Simulation summary

## tetragonal AcMg2In2 (I4/mmm, #139)
r²SCAN results
mean Bader charge (Ac): 1.56 e
mean Bader charge (Mg): 1.36 e
mean Bader charge (In): -2.14 e

## hexagonal ScNi3Cu2 (P6/mmm, #191)
r²SCAN results
volume: 13 Å³ per atom

## tetragonal Ba2Pd4AuSn3 (P-4m2, #115)
r²SCAN results
permittivity at 633 nm (ε1): -5.9
permittivity at 633 nm (ε2): 9.7

## CaAu2Ge2 (I4/mmm)
r²SCAN results
states at Fermi level with spin-orbit coupling: 0.48 per eV per atom